Computed values

formula & system & theory & remark & d$_{min}$(Ga–S) for Ga with CN = 4 [Å] & max. Ga-S distance (Ga CN = 4) [Å] & d$_{min}$(Ga–S) for Ga with CN = 6 [Å] & max. Ga-S distance (Ga CN = 6) [Å] \\
\hline
monolayer Ga$_{2}$S$_{3}$ in the α-In$_{2}$Se$_{3}$ structure & at -2% biaxial strain, relaxed from a polar start, fourfold metal below and sixfold above & r2SCAN+rVV10 & not checked against measurements & 2.19 & 2.30 & 2.34 & 2.56 \\